Computed values

According to HSE06+D3, Al4W (space group Cm, #8) has a magnetization M of 0.03 μ_B/atom. According to PBE+U, spinel CdFe2O4 (space group Fd-3m) (remark: in its own antiferromagnetic order) has a magnetization M of 0.00 μ_B/atom. According to r²SCAN+rVV10, L12-ordered Fe3Pt has a magnetization M of 2.33 μ_B/atom. In experiments on it, the saturation moment per atom is 2.2 μB (Cu3Au (L1_2) type, ordered, extrapolated to 0 K, magnetization). At the PBE0 level, bixbyite Gd2O3 shows a magnetization M of 0.00 μ_B/atom.